compound  symmetry  system  theory  theoretical bandgap [eV]
FeNiB2  Pmc21  +2.25% biaxial strain in the (001) plane  LDA  0.00